With DFT-HSE06, we obtain for pyrite-type CdS2 in Pa-3, no. 205 an E_f of -0.43 eV atom⁻¹. With DFT-r2SCAN, we obtain for CuGePSe in R3m, no. 160 an E_f of -0.20 eV atom⁻¹. With DFT-r2SCAN, we obtain for Fe3Rh3Ge2 in Pmmm, no. 47 an E_f of -0.26 eV atom⁻¹. With DFT-r2SCAN, we obtain for Co(ClO4)2 in R-3 an E_f of -0.14 eV atom⁻¹. Calculations on Zr3Ti2Ga3 in P6_3/mcm, no. 193 with r2SCAN+rVV10 yield an E_f of -0.60 eV atom⁻¹. With r2SCAN+U, we obtain for Ca3BeCo16O32 in P1, no. 1 an E_f of -1.37 eV atom⁻¹. With r2SCAN+rVV10, we obtain for InF3 in R-3c, no. 167 (nonmagnetic calculation) an E_f of -2.83 eV atom⁻¹. In experiments on InF3 (R-3c), the formation enthalpy is -1189 kJ/mol. With r2SCAN+rVV10, we obtain for BiGeTe3 in R-3 an E_f of -0.19 eV atom⁻¹.